First-principles data

Formula	Case	Theory	Remark	log10 of the Eyring rate constant per bond (s⁻¹) at 80 °C and 1 M preassociated etchant
breaking of the Sc-O bond in a cluster model of Sc2O3, ScCl2(H2O)-OSc(OH)2(H2O), on reaction with HCl in the aqueous phase	3 further explicit waters, etchant at 1 mol/L, its parts already together, a path on which the metal first binds the new group	LC-ωPBE-D3(BJ)/SMD//B3LYP-D4	this method missed its lab check; the change with temperature is unreliable; the metal has fewer neighbors than in many solids, so may react far more easily than its film; the metal may hold too few waters; ωB97M-V's barriers on metals are below measured ones; forms with a further bridge, which can be much lower, were left out	4.1